Zr3Mn2In in P4/mmm by r2SCAN -> electrons per atom (filled shells, Zr 4d) 3.2, band centre from the Fermi level (filled shells, Zr 4d) -1.68 eV, electrons per atom (filled shells, Mn 3d) 5.5, band centre from the Fermi level (filled shells, Mn 3d) -2.87 eV, electrons per atom (filled shells, In 5s) 1.1, band centre from the Fermi level (filled shells, In 5s) -6.10 eV
MgZn7O8 in P3m1 by r2SCAN -> electrons per atom (filled shells, Zn 3d) 9.9, band centre from the valence band top (filled shells, Zn 3d) -4.51 eV, electrons per atom (filled shells, O 2p) 5.4, band centre from the valence band top (filled shells, O 2p) -2.93 eV
SrMg3Al2 in C2/m by r2SCAN -> electrons per atom (filled shells, Al 3p) 3.4, band centre from the Fermi level (filled shells, Al 3p) -1.68 eV
Pt2CuGe4 in R-3m by r2SCAN -> electrons per atom (filled shells, Ge 4p) 2.6, band centre from the Fermi level (filled shells, Ge 4p) -3.98 eV
BaRhV2O8 in P-3 by r2SCAN -> electrons per atom (filled shells, O 2p) 4.8, band centre from the valence band top (filled shells, O 2p) -3.07 eV
WRh2Zn in P4/mmm by r2SCAN -> electrons per atom (filled shells, W 5d) 4.8, band centre from the Fermi level (filled shells, W 5d) -3.01 eV, electrons per atom (filled shells, Rh 4d) 8.4, band centre from the Fermi level (filled shells, Rh 4d) -2.84 eV, electrons per atom (filled shells, Zn 3d) 10, band centre from the Fermi level (filled shells, Zn 3d) -7.09 eV
Cs2Al2Si3O10 in Fdd2 by r2SCAN -> electrons per atom (filled shells, Cs 5p) 5.9, band centre from the valence band top (filled shells, Cs 5p) -6.10 eV, electrons per atom (filled shells, Al 3p) 0.7, band centre from the valence band top (filled shells, Al 3p) -3.41 eV, electrons per atom (filled shells, Si 3p) 0.9, band centre from the valence band top (filled shells, Si 3p) -4.06 eV
RbTaOBr4 in C2 by r²SCAN+rVV10 -> electrons per atom (filled shells, Br 4p) 5.4, band centre from the valence band top (filled shells, Br 4p) -1.34 eV
BiIn4Te3 in I4/mmm by r²SCAN+rVV10 -> electrons per atom (filled shells, Bi 6s) 1.7, band centre from the Fermi level (filled shells, Bi 6s) -10.83 eV, electrons per atom (filled shells, Bi 6p) 3.3, band centre from the Fermi level (filled shells, Bi 6p) -2.65 eV, electrons per atom (filled shells, In 5s) 1.4, band centre from the Fermi level (filled shells, In 5s) -4.92 eV
Na4Sb3AsSe8 in R-3m by r²SCAN+rVV10 -> electrons per atom (filled shells, Sb 5s) 2.0, band centre from the valence band top (filled shells, Sb 5s) -8.02 eV, electrons per atom (filled shells, Sb 5p) 2.4, electrons per atom (filled shells, As 4s) 2.0, band centre from the valence band top (filled shells, As 4s) -10.23 eV, electrons per atom (filled shells, As 4p) 2.6
BiNpBr6 in C2/m by r²SCAN+rVV10 -> electrons per atom (filled shells, Br 4p) 5.3, band centre from the valence band top (filled shells, Br 4p) -2.96 eV
LiPmTe2 in R-3m by r²SCAN+rVV10 -> electrons per atom (filled shells, Pm 5d) 1.9, electrons per atom (filled shells, Te 5s) 1.7, band centre from the valence band top (filled shells, Te 5s) -10.38 eV, electrons per atom (filled shells, Te 5p) 4.8, band centre from the valence band top (filled shells, Te 5p) -1.96 eV
La6PdZn5 in Cmmm by r2SCAN -> electrons per atom (filled shells, La 5d) 2.5, band centre from the Fermi level (filled shells, La 5d) -1.70 eV, electrons per atom (filled shells, La 4f) 0.2, band centre from the Fermi level (filled shells, La 4f) -1.13 eV, electrons per atom (filled shells, Pd 4d) 9.2, band centre from the Fermi level (filled shells, Pd 4d) -3.18 eV
Y2Mg3Cu9 in C222 by r2SCAN -> electrons per atom (filled shells, Y 4d) 2.5, band centre from the Fermi level (filled shells, Y 4d) -2.44 eV, electrons per atom (filled shells, Cu 3d) 9.8, band centre from the Fermi level (filled shells, Cu 3d) -3.12 eV
LiYbS2 (lithium ytterbium sulfide) in R-3m by r2SCAN -> electrons per atom (filled shells, Yb 5d) 2.0, electrons per atom (filled shells, Yb 4f) 13.2, band centre from the Fermi level (filled shells, Yb 4f) -1.70 eV, electrons per atom (filled shells, S 3p) 4.8, band centre from the Fermi level (filled shells, S 3p) -1.91 eV
NiRhPt in I4mm by r2SCAN -> electrons per atom (filled shells, Ni 3d) 8.7, band centre from the Fermi level (filled shells, Ni 3d) -2.26 eV, electrons per atom (filled shells, Rh 4d) 8.2, band centre from the Fermi level (filled shells, Rh 4d) -2.86 eV, electrons per atom (filled shells, Pt 5d) 9.0, band centre from the Fermi level (filled shells, Pt 5d) -3.58 eV